Rh(MeCp)(chd) adsorbed on Rh(111) precovered with 7.6 O per nm², 1.57 nm² cell, chd: 1,3-cyclohexadiene by optB88-vdW//rev-vdW-DF2 (remark: the same calculation in rev-vdW-DF2 missed its lab check on clean surfaces; includes a transfer of charge that depends on the cell, and is probably overstated; the layer has a lower arrangement that the search missed; the search may have missed a lower arrangement of the layer) → surface binding energy of the adsorbate, E_b (negative if bound) -1.42 eV
amorphous gallium zinc oxide with an atomic Ga:Zn ratio of 2:1, O atom (bonded to 3 Ga; 2.48 Å from the defect) at an O vacancy (charge 0; the missing O was bonded to 3 Ga; nearest metals Ga at 1.4 Å, Ga at 2.2 Å, Ga at 2.8 Å, Zn at 3.3 Å and Ga at 3.3 Å) by DFT-r2SCAN (remark: such values missed their lab check; a learned potential made the glass) → oxygen-17 quadrupolar coupling C_Q 6.32 MHz, EFG tensor asymmetry 0.25
initially bare Cu(100), after adsorbing 3.9 F per nm², 1.01 nm² cell by r2SCAN+rVV10 (remark: this method missed its lab check on level shifts) → Φ 5.71 eV, Δφ vs. the unmodified surface 1.11 eV
gaseous Sn(CF3), name: (trifluoromethyl)tin by binary-encounter-Bethe (BEB) theory on G0W0 levels//ωB97X-D3(BJ) (remark: not checked against measurements) → total EI cross section (8 eV) 0.0601 Å², total EI cross section (10 eV) 0.499 Å², total EI cross section (12 eV) 1.07 Å², total EI cross section (15 eV) 1.82 Å², total EI cross section (20 eV) 3.43 Å², total EI cross section (30 eV) 6.06 Å²
orthorhombic TiSi (Pnma, orthorhombic), random distribution of N on the Si sublattice, Si-site fraction 12%, overall site fraction 6.2/100 by r2SCAN on PBEsol geometries (remark: many defects may have changed form on relaxing) → approximate Ti share of the projected DOS at the Fermi level 94 %, approximate Si share of the projected DOS at the Fermi level 5 %, approximate N share of the projected DOS at the Fermi level 1 %
gas-phase ligand transfer SiF4 + Si(CH3)3N(CH3)2 → SiF3N(CH3)2 + SiF(CH3)3 by ωB97M-V//ωB97X-D3(BJ) → Eckart tunneling coefficient of the highest-lying transition state at 100 °C 1, Eckart tunneling coefficient of the highest-lying transition state at 200 °C 1, Eckart tunneling coefficient of the highest-lying transition state at 300 °C 1, Eckart tunneling coefficient of the highest-lying transition state at 400 °C 1
lanthanum- and yttrium-doped Pca2_1 HfO2 with the two dopants on 3.12% and 3.12% of the cation sites respectively and 1.56% of the O sites vacant for charge compensation, zero pressure, one Hf30LaYO63 SQS by DFT-HSE06 (remark: not checked against measurements) → Hill-averaged bulk modulus 207 GPa, Hill shear modulus, G_H 109 GPa
PdCl2 bulk (Pnnm), etch reaction PdCl2(s) + 2 Hhfac(g) → Pd(hfac)2(g) + 2 HCl(g) by rev-vdW-DF2//r2SCAN+rVV10 (remark: only r2SCAN+rVV10 has a lab check's verdict) → energy of the overall reaction per atom removed 1.22 eV
amorphous In-Ga-Zn-O (In:Ga:Zn = 5:1:3), random atom, pristine structure by LAK ΔSCF on r2SCAN geometries (remark: not checked against measurements; a learned potential made the glass) → O 1s core-level binding energy shift relative to the O average in the defect-free film (maximum over 48 sites) 0.80 eV, dispersion (1 s.d.) of oxygen 1s core-level shifts among 48 sites 0.36 eV, average O 1s binding energy of the 6 sites bonded to 2 In and 1 Ga minus the average for O in the defect-free film 0.16 eV, average O 1s binding energy of the 5 sites bonded to 2 In and 1 Zn minus the average for O in the defect-free film -0.50 eV, average O 1s binding energy of the 10 sites bonded to 2 In and 2 Zn minus the average for O in the defect-free film 0.02 eV
gaseous WI6, name: tungsten hexaiodide by CCSD(T)//ωB97X-D3(BJ) (remark: not checked against measurements; the neutral has a lower form) → first vertical ionization energy 8.36 eV, IP_ad (cation rearranges during geometry optimization) 7.28 eV
ferroelectric LiNbO3, manganese substituting for niobium by DD-RSH-CAM (remark: this method missed its lab check on levels) → 300 K emission peak width (FWHM) for capture of a CBM electron by the -1 charge state 0.94 eV
a-Al2O3 with 7.2 F/nm², ligand transfer F* + HBr → Br* + HF, which hands Br to a top Al atom (originally bonded to 2 O and 2 F), surface area of 1.11 nm² per cell by r2SCAN+rVV10 (remark: one patch of a glass that a learned potential made; the surface is metastable, as it has a lower form) → length of the newly formed Br-Al bond in the product 2.24 Å
an extra C atom in amorphous Ti42C17N41, in one cell, at the highest saddle of the easiest endless path, with nearby atoms N 1.37, Ti 2.12, Ti 2.16, Ti 2.68 Å away, without zero-point energy by DFT-r2SCAN (remark: not checked against measurements; a most stable site has a host atom moved to another place, and a lower one may have been missed; one hop may have a higher saddle; an unconverged hop may be higher; exchange with the host's own atoms wasn't searched, and may be easier; for H in metallic glasses such barriers are mostly above the measured ones; a learned potential made the glass) → diffusion activation energy E_D 2.71 eV
amorphous indium gallium oxide with an atomic In:Ga ratio of 1:1, O atom (bonded to 1 In and 2 Ga; 2.65 Å from the defect) at an O vacancy holding one H (charge -1; as H on metal; the missing O was bonded to 3 In and 1 Ga; nearest metals In at 1.6 Å, Ga at 1.7 Å, In at 2.4 Å, In at 2.4 Å and Ga at 3.6 Å) by LAK on r2SCAN geometries (remark: such values missed their lab check; a learned potential made the glass; metals trap two of the electrons, and in HSE06 such forms are almost never as stable as charge +1) → oxygen-17 quadrupolar coupling C_Q 4.72 MHz
amorphous In-Ga-Zn-O (In:Ga:Zn = 3:2:1), O atom (neighbours Ga at 1.83 Å (which has 4 O), Zn at 2.06 Å (4 O), In at 2.14 Å (5 O), Zn at 2.16 Å (5 O); 2.58 Å from the defect) at an O vacancy (charge +2; the missing O was bonded to 2 In and 1 Ga; nearest metals In at 2.2 Å, Ga at 2.3 Å, In at 2.6 Å, In at 3.0 Å and Ga at 3.4 Å), broadened by 1 eV, energy scale aligned to the experimental peak of ZnO by r2SCAN with half a core hole (remark: not checked against measurements; a learned potential made the glass) → absorption cross-section at the only O K-edge peak 1.25 Mb
O adatom on Ru(0001) with 3.1 Me-amd per nm² preadsorbed, 1.59 nm² cell, Me-amd: N,N'-dimethylacetamidinate by rev-vdW-DF2 (remark: this method missed its lab check on clean surfaces; the clean surface's cell may differ in width) → coverage-induced change in adsorption energy from the clean surface (positive if weaker) 0.05 eV
clean Re(0001), ordered monolayer of the thiol C12H26S (R-SH → RS* + ½ H2, R = dodecyl), molecules packed at 5.08 per nm², 1 to a cell by rev-vdW-DF2 (remark: this kind of calculation missed its lab check) → molecular layer thickness, taken as the vertical distance from the uncoated surface's top atom to the layer's top atom, H not counted 15.7 Å
Si–N bond-breaking reaction between OH⁻ and a cluster mimicking silicon nitride (SiF3-N(SiH3)2) under aqueous conditions, 2 additional explicit water molecules, 1 M etchant, associative mechanism by ωB97M-V/SMD//B3LYP-D4 (remark: this method missed its lab check; the change with temperature is unreliable; ωB97M-V's Si-N barriers are far below those from measured etch rates) → ΔG‡ at 80 °C (maximum rise in G from the reactants or any prior minimum) 83.6 kJ/mol, common logarithm of the transition-state theory (TST) rate per bond per second in 1 molar etchant at 80 °C 0.5
amorphous gallium zinc oxide with an atomic Ga:Zn ratio of 5:1, O atom (neighbours Ga at 1.84 Å (which has 4 O), Ga at 1.87 Å (4 O), Ga at 1.97 Å (5 O); 3.14 Å from the defect) at an O vacancy (charge +2; the missing O was bonded to 3 Ga; nearest metals Ga at 1.5 Å, Ga at 2.0 Å, Ga at 2.8 Å, Ga at 3.0 Å and Ga at 3.4 Å) by HSE06 on r2SCAN geometries (remark: such values missed their lab check; a learned potential made the glass) → oxygen-17 quadrupolar coupling C_Q 6.27 MHz, EFG tensor asymmetry 0.13
fluorinated (111) surface of cubic bixbyite Y2O3, 3.1 F atoms/nm², ligand transfer F* + SiCl2(CH3)2 → Cl* + SiFCl(CH3)2, which hands Cl to a top Y atom (originally bonded to 3 O and 3 F), surface area of 1.94 nm² per cell by RPBE//r2SCAN+rVV10 (remark: not checked against measurements; the reagent may bind far more strongly at the surface's O) → adsorption energy E_ads prior to reaction, with negative values for exothermic adsorption 0.04 eV
GaN, palladium substituting for gallium, charge +1, spin 1, about C3v symmetry, nucleus: Ga with 4 N at 1.93 to 1.94 Å, 3.24 Å from the atom with the most spin, mean of 6 alike by r2SCAN on HSE06 geometries → ⁶⁹Ga quadrupole coupling constant 7.16 MHz, local spin population from Voronoi analysis 0.005 electrons
amorphous HfO2/amorphous InGaZn4O7 heterostructure, Ga atom (bonded to 6 O at 1.89 to 2.29 Å; 3.3 Å from the defect's centre; 0.2 Å into the amorphous InGaZn4O7 from the interface) at an O vacancy with added NH (charge +6; 1.6 Å into the amorphous InGaZn4O7 from the interface) in a stack by PBEsol ΔSCF on HSE06 geometries (remark: atoms' shifts narrowly missed their lab check; one small model of the interface; includes a wider rearrangement of the stack; an unsure alignment; atoms move off their sites; the passivant doesn't stay bonded at the defect) → E_B(Ga 2p, with defect) − E_B(Ga 2p, same atom without defect) 0.39 eV, contribution of initial-state effects to the gallium 2p XPS shift compared with the same atom without the defect 0.42 eV, Ga 2p ΔBE, final-state part (with defect minus without, same atom) -0.03 eV
MgO, sodium substituting for magnesium neighboring titanium substituting for magnesium, charge 0, spin 1/2, about Cs symmetry, nucleus: Ti with 6 O at 1.98 to 2.12 Å, part of the defect and with the most spin by PBEsol on HSE06 geometries (remark: not checked against measurements) → ⁴⁷Ti quadrupolar coupling constant 32.2 MHz
Zr2Al2O7 (amorphous), reaction Al-O + HCl → Al-Cl + H-O of one molecule with one Al-O bond, at a representative 1.81 Å Al–O bond, with the attacked Al coordinated by 5 O, and the leaving O by 1 Al and 2 Zr at 101° and 125° to that bond by PBE0-D3(BJ) on r2SCAN+rVV10 geometries (remark: a learned potential made the glass) → calculated E_LUMO − E_HOMO at Γ for the starting cell without the molecule 5.81 eV
bare CoSi2(111), ending in a Si-Co-Si trilayer, Br atom (bonded to Ti, and to Si and Co of the surface; one of 2 alike) of intact adsorbed TiBr4, coverage 0.91 per nm² by RPBE ΔSCF on r2SCAN+rVV10 geometries (remark: its lab check passed, but had no case like this; partly dissociated, with a bond stretched by over 18%; at best metastable, as a reacted form is lower) → Br 3d5/2 binding energy (referenced to the Fermi level, calibrated to one measured line) 69.22 eV
the reaction SiHI2* → SiHI* + I* on Si-terminated Mo5Si3(110) by rev-vdW-DF2 (remark: this method missed its lab check) → barrier height from the adsorbed reactant to the transition state 0.44 eV
gaseous Se(NCO)2, name: bis(isocyanato)selenium by binary-encounter-Bethe (BEB) theory on G0W0 levels//ωB97X-D3(BJ) (remark: not checked against measurements) → E(σ_max) for electron-impact ionization 84 eV
β-Si3N4 (10-10) facet functionalized with NH2 at 4.5/nm² and NH at 4.5/nm², In atom (bonded to 3 C, and to N of the surface) of intact adsorbed InMe3, surface coverage 0.76 nm⁻² by r2SCAN on r2SCAN+rVV10 geometries → ground-state q_Bader(In) 1.26 e, Bader atomic charge q(In) in the core-hole final state, hole charge counted 1.61 e, extra electrons in the adsorbate's Bader volumes with the core hole relative to the ground state (overestimate of charge transfer) 0.15
gaseous TeMe(NHtBu), name: (tert-butylamido)(methyl)tellurium by ωB97M-V//ωB97X-D3(BJ) (remark: not checked against measurements) → first vertical ionization energy 7.72 eV, adiabatic electron affinity EA_ad 0.04 eV
Si3H8* → SiH3SiH2SiH2* + H*, Ni/Si-terminated NiSi(111), 1.3 iPr-amd nm⁻² precoverage, 1.54 nm² cell, iPr-amd: N,N'-diisopropylacetamidinate by optB88-vdW//rev-vdW-DF2 (remark: the same calculation in rev-vdW-DF2 missed its lab check on clean surfaces' barriers; an adsorbed state may be short-lived; only a state on top of the layer, and a chemisorbed one may have been missed; it may split as it lands; getting through the layer probably has a higher barrier) → barrier height from the adsorbed reactant to the transition state 0.27 eV
GaAs, Zn_{i} diffusion, path: the lowest for long-range travel, charge 0 by DFT-HSE06 (remark: a rival form or path lies close; the same calculation in r2SCAN missed its lab check) → activation volume for migration (positive when the barrier increases with pressure) -0.1 Å^3, dE_m/dε for in-plane biaxial strain, (001) plane (ε > 0 in tension, min. over orientations) -25 meV/%, strain derivative of the migration barrier for biaxial strain in the (001) plane (tensile positive), maximum over orientations 52 meV/%, min. dE_m/dε over orientations (uniaxial stress ∥ [110], tensile ε > 0) -20 meV/%, upper limit over orientations of the slope of hopping barrier versus tensile strain, uniaxial loading along [110] 32 meV/%
amorphous indium gallium oxide with an atomic In:Ga ratio of 1:5, O atom (neighbours Ga at 1.82 Å (which has 4 O), Ga at 1.97 Å (4 O), In at 2.10 Å (5 O); 2.28 Å from the defect) at an O vacancy (charge +2; the missing O was bonded to 1 In and 2 Ga; nearest metals Ga at 2.2 Å, In at 2.3 Å, Ga at 2.7 Å, Ga at 2.9 Å and Ga at 3.3 Å) by LAK ΔSCF on r2SCAN geometries (remark: not checked against measurements; a learned potential made the glass; without the cell's charged background, about 0.2 eV higher per unit of positive charge) → core-electron binding energy shift ΔCEBE of O 1s from the O mean in the defect-free film 0.73 eV